Computed values

Compound, Symmetry, System, Theory, Result
TaTi3, #63, -, r²SCAN, density of states within about 0.2 eV of the Fermi level 1.055 states/eV per atom
rock-salt barium oxide, -, ε_biax = -1% in the (001) plane, DFT-LDA, "energy relative to the unstrained cell 2.503 meV/atom; mean in-plane stress, positive in tension -1.901 GPa"